Computed values

Calculations on a neutral rhodium-on-cadmium antisite defect in CdO₄Rh₂ (space group Fd3̄m) (28-atom cell) with r²SCAN yield a mean outward displacement of first-shell atoms from the defect site of -0.037 angstrom and a greatest distance moved by any host atom of 0.038 angstrom.
Calculations on rhodium replacing platinum in Al₃CuNi₃Pt (space group P4mm) (1 in 4) with r²SCAN yield a substitution energy E_sub of 0.1 eV.
Calculations on Nb2MnPd (space group P4/mmm) with TM yield a theoretical band gap of 0.0 eV.
With PBEsol, we obtain for the (110) surface of RuFeIr4 (space group Pmmm) (6.5 Å film) a work function of 5.4 eV.
Calculations on a neutral vacancy on the scandium sublattice (next to 8 Au) in Au₃PtSc₄ (space group Pmmm) (32-atom cell) with HSE06 yield a DOS near EF (about ±0.4 eV) of 0.500 states/eV per atom.
Calculations on Ga₃InS₆ (space group P1) with HSE03 (remark: doubtful: it includes the strain energy of another functional's geometry) yield an enthalpy of mixing ΔH_mix from the Cc end members Ga₂S₃ and In₂S₃ of 5.089 meV/atom.
Calculations on a neutral vacancy on the aluminum sublattice in AlPd₂Sr (space group P6₃/mmc) (32-atom cell) with OFR2 yield a DOS near EF (about ±0.4 eV) of 0.440 states/eV per atom.
Calculations on a neutral Zr vacancy in HfZrTaSi6 (space group P2) (36-atom cell, from the pure elements) with PBEsol yield an E_form of 4.5 eV.